crystal	space group	theory	result	measured
Sb2Te3	C2/m	r2SCAN meta-GGA	m*_DOS,e 0.38 m0; smallest principal electron effective mass from r2SCAN 0.05 m0; effective mass m* of electrons along the axis of largest mass from the r²SCAN meta-GGA 1.21 m0; interband spacing to the next-higher band at the electron band edge 0.94 eV; valence-band DOS effective mass 0.48 m0; hole effective mass in the lightest direction 0.12 m0	Sb2Te3 (trigonal, R-3m): hole mass = 0.34 m_e (density-of-states)
MgZnSi2O6	No. 60	r2SCAN meta-GGA	m*_DOS,e 0.48 m0; electron effective mass in the lightest direction 0.46 m0; heaviest principal electron mass 0.51 m0; interband spacing to the next-higher band at the electron band edge 1.74 eV; valence-band DOS effective mass 11.87 m0; hole effective mass in the lightest direction 8.91 m0	-
KMn2PSe	No. 107	r2SCAN+rVV10	m*_DOS,e 2.45 m0; electron effective mass in the lightest direction 1.55 m0; heaviest principal electron mass 1.84 m0; interband spacing to the next-higher band at the electron band edge 0.28 eV; valence-band DOS effective mass 1.70 m0; hole effective mass in the lightest direction 0.32 m0	-
Sn2OS	P4/nmm	r2SCAN meta-GGA	m*_DOS,e 0.39 m0; electron effective mass in the lightest direction 0.27 m0; heaviest principal electron mass 0.48 m0; interband spacing to the next-higher band at the electron band edge 1.20 eV; valence-band DOS effective mass 1.20 m0; hole effective mass in the lightest direction 0.79 m0	-
ZnBe2N2	No. 139	r2SCAN meta-GGA	m*_DOS,e 1.44 m0; electron effective mass in the lightest direction 0.50 m0; heaviest principal electron mass 0.57 m0; interband spacing to the next-higher band at the electron band edge 4.02 eV; valence-band DOS effective mass 1.86 m0; hole effective mass in the lightest direction 1.04 m0	-
RbFeS2	No. 71	r2SCAN+rVV10	m*_DOS,e 9.08 m0; electron effective mass in the lightest direction 2.85 m0; heaviest principal electron mass 48.12 m0; interband spacing to the next-higher band at the electron band edge 0.13 eV; valence-band DOS effective mass 2.64 m0; hole effective mass in the lightest direction 0.69 m0	-
WMoSe2S2	P-6m2	r2SCAN+D4	m*_DOS,e 1.52 m0; minimum energy separation to the next conduction band for states near the CBM 0.59 eV; electron effective mass in the lightest direction 0.29 m0; interband spacing to the next-higher band at the electron band edge 0.65 eV; valence-band DOS effective mass 0.81 m0; smallest separation ΔE_min to the next band for near-edge hole states 0.43 eV	-
La2ZnO4	No. 139	r2SCAN meta-GGA	m*_DOS,e 0.59 m0; electron effective mass in the lightest direction 0.52 m0; heaviest principal electron mass 0.79 m0; interband spacing to the next-higher band at the electron band edge 1.24 eV; valence-band DOS effective mass 2.15 m0; hole effective mass in the lightest direction 0.47 m0	-